Simulation summary

* SrSi7N10 (Pc), interstitial Si: r2SCAN with HSE06 band edges number of unpaired electrons in the -4 charge state 0.00
* La$_2$MgNi$_2$ (P4/mbm), (100) surface plane, terminated by Mg over Ni and, on the other side, terminated by Ni over La: r2SCAN γ$_{avg}$ 0.99 J/m2, mean tensile surface stress τ (in-plane average) 1.1 N/m
* SrCaSn (Pnma), Ce$_{Ca}$, Δμ at the growth limit of lowest defect ΔH$_f$: r2SCAN with HSE06 band edges (remark: further charges may be stable) defect formation energy of the +2 charge state for E$_F$ at the valence band edge 0.21 eV, defect formation energy of the +1 charge state for E$_F$ at the valence band edge -0.27 eV
* monoclinic hafnium oxide (P2$_1$/c), Sc$_{Hf}$-La$_{Hf}$ associate: HSE06 (remark: the host may rearrange around La_Hf–Sc_Hf(+1); a lower state of La_Hf–Sc_Hf(+1) may be missing; the host may rearrange around La_Hf–Sc_Hf(0)) (+/0) level relative to the valence band maximum 0.66 eV, donor ionization energy (+/0) 5.02 eV
* Li$_2$Mg$_2$P$_3$O$_9$N (P2$_1$3), F$_{O}$, 12b position, fractional coordinates 0.01, 0.89, 0.21: HSE06 (+/−) level relative to the valence band maximum 4.30 eV, (+/−) level's depth below the conduction band minimum 3.16 eV
* CaIrGe$_3$ (I4mm), (100) surface plane, terminated by CaIrGe$_3$ over CaIrGe$_3$: r2SCAN directionally averaged tensile surface stress 1.2 N/m
* Ag2Mo2O7 (P-1), Er on Ag's site, site 2i at 0.23 0.73 0.54: r2SCAN with HSE06 band edges (remark: further charges may be stable; 4f levels left out) (2+/+) level relative to the valence band maximum 2.15 eV, (2+/+) level's depth below the conduction band minimum 0.94 eV
* kesterite-type copper magnesium tin selenide, Zn$_{Cu}$, under growth conditions most conducive to the defect, on the 2a site at (0, 0, 0): r2SCAN with HSE06 band edges defect formation enthalpy with the Fermi energy at midgap 0.19 eV
* gallium phosphide (GaP), Ni$_{i}$ diffusion, charge state 0: HSE06 E$_m$ (3D) 0.64 eV
* V$_2$MoTe$_5$Se (Cm): r2SCAN+rVV10 geometric thickness of one layer (without vdW radii) 3.63 Å, basal spacing of the crystal 6.87 Å, shortest interlayer contact distance d$_{min}$ 3.88 Å
* germanium (Ge), V$_{Ge}$-In$_{Ge}$ associate: r2SCAN (−/2−) level relative to the valence band maximum 0.28 eV, (2−/3−) level relative to the valence band maximum 0.46 eV
* HfFeGe (P$\bar{6}$2m), (10$\bar{1}$0) surface plane, terminated by Hf over Ge: r2SCAN perpendicular relaxation of the outermost hafnium atoms away from the slab's central plane -0.18 Å
* CdZn$_3$Se$_4$ (P$\bar{4}$3m), Li$_{Zn}$: r2SCAN with HSE06 band edges (remark: further charges may be stable) number of unpaired electrons in the 0 charge state 1, number of unpaired electrons in the -1 charge state 0.00
* Pd2Te3 (P-3m1), (10-11) surface, ending in half a plane of Pd over Te, Te, Pd and Te: r2SCAN+rVV10 surface energy γ 0.8 J/m2
* Mn$_3$Fe$_2$Si$_3$ (P6$_3$/mcm), (0001) surface plane, terminated by 2 Fe over Mn$_3$Si$_3$: r2SCAN electron work function 4.0 eV
* BaZn3V2O8(OH)2 (R-3m), Si on V's site: r2SCAN with HSE06 band edges (remark: further charges may be stable; By its imaginary polar vibration the perfect crystal would distort at 0 K, and these numbers are for the undistorted form) acceptor ionization energy (0/−) 1.21 eV, (0/−) level's depth below the conduction band minimum 3.45 eV